Computed values

HSE06-D3(BJ)//r²SCAN+rVV10 with a ωB97M-V cluster correction run on OH-terminated α-cristobalite SiO2(101) with 4.9 OH nm⁻² as single silanols, reaction O-Mg(C5H5)* + H2O2 → O-Mg(OOH)* + CpH (co-reactant's ligand exchange; following O-H* + MgCp2 → O-Mg(C5H5)* + CpH; the grafted Mg is bonded to one O and one OH of the surface), 1.63 nm² cell (remark: r2SCAN+rVV10 missed its lab check on barriers; a lower path may exist) finished: energy barrier relative to the adsorbed reactants = 0.60 eV, relative energy of the TS (separated reactants = 0) = -0.25 eV, E_a,rev (from adsorbed products) = 0.72 eV, overall E_a (max. rise from any state to a later state, incl. desorption) = 0.73 eV
RPBE ΔSCF on r²SCAN+rVV10 geometries run on bare Co(0001) slab, surface Co atom (bonded to 9 Co, and to Cl of the adsorbate; 0.1 Å above the adsorbate-free surface's top heavy atom; one of 5 alike) beside the adsorbed product of the step AlCl3 → AlCl2* + Cl*, coverage 1.19 per nm² (remark: its lab check passed, but had no case like this; the product may have lower forms; about the mean of a spin-split line) finished: E_B(Co 2p3/2) − E_B(substrate Co 2p3/2) = -0.22 eV
r2SCAN meta-GGA run on aluminum nitride, Re-on-Al substitution, net spin 0 μB at charge +4 and 1 μB at charge +3 (remark: an unsure charge correction; one charge would lose its carrier to a band) finished: configuration-coordinate difference ΔQ between the q = +4 and q = +3 equilibrium geometries = 1.11 amu^½ Å, largest atomic displacement between the +4 and +3 charge states = 0.07 angstrom
rev-vdW-DF2 run on reaction Mo((CH3)3CN)2(N(CH3)2)2* → Mo((CH3)3CN)2(CH3NCH2)(N(CH3)2)* + H* on Si-terminated tetragonal MoSi2(112) precovered with 1.8 (CH3)3CN per nm², 1.65 nm² cell (remark: this method missed its lab check on clean surfaces' barriers; the surface itself rearranges; the barrier may be far too high, as the path may not begin at the reactant's lowest pose; only an estimate, as no saddle converged) finished: activation energy (E_a) relative to the adsorbed reactant state = 0.78 eV